Computed values

| Compound | Space group | Method | Bulk modulus B [GPa] |
|---|---|---|---|
| monoclinic Mo$_{15}$Pb$_3$Se$_{19}$ | P2$_1$/m | DFT-r2SCAN | 40 |
| monoclinic Sn$_8$Ba$_3$Li$_4$ | C2/m | r2SCAN+rVV10 | 35 |
| orthorhombic TiGd$_2$O$_5$ | Pnma | r2SCAN+rVV10 | 146 |
| Cu5Al5Pb2 | Cmmm | DFT-r2SCAN | 89 |
| triclinic MoNCl$_3$ | P$\bar{1}$ | DFT-r2SCAN | 8 |
| KBa2Bi3O9 | P-3m1 | DFT-r2SCAN | 121 |
| rhombohedral Al$_2$Co$_4$FeCr | R$\bar{3}$m | DFT-r2SCAN | 207 |
| monoclinic CuPt$_3$Pd$_6$ | P2$_1$/m | DFT-r2SCAN | 203 |
| tetragonal RuCeAsN | P4/nmm | DFT-r2SCAN | 101 |
| orthorhombic CdRbBr$_3$ | Pnma | r2SCAN+rVV10 | 22 |
| Y4CuTe3 | Cmmm | r2SCAN+rVV10 | 63 |
| monoclinic WTaO$_5$ | C2/c | r2SCAN+U | 226 |